Calculated properties

DFT-r2SCAN gives NaLaO2 in R-3m a cell volume per atom of 16.0 Å^3/atom.

DFT-PBE predicts that an isolated sheet of chromium(III) oxychloride (CrOCl) in Pmmn (3 layers) has an electron affinity of 4.83 eV.

PBE+D3(BJ) gives an isolated sheet of 3R-molybdenum diselenide in R3m (4 layers) (remark: doubtful) an ionization energy of 4.76 eV.

vdW-DF-C09 predicts that a neutral native lithium interstitial ($\mathrm{Li_{i}}$) in layered lithium cobaltate in R-3m (28-atom cell) (remark: doubtful: the moment doesn't fit the electron count, so bands are partly filled on this k-mesh) has a net magnetic moment of the simulation cell (spin only) of 0.797 μB and a largest local spin magnetic moment μ$_{spin}$ of 0.132 μB.